Calculated properties

r2SCAN ΔSCF on r2SCAN+rVV10 geometries predicts that a surface Ti atom (bonded to 2 F and 3 O, and to 2 O of the adsorbate; 1.0 Å below the adsorbate-free surface's top heavy atom) beside intact adsorbed acetylacetone (enol) on fluorinated anatase TiO2(101) bearing F at 5.2 terminal and 5.2 bridging sites per nm² (coverage = 0.86/nm2) (remark: its lab check passed, but had no case like this; a bond of the surface opens; less sure for a transition metal in a compound) has a Ti 2p3/2 CLS in the initial-state approximation, relative to the substrate peak of 0.60 eV.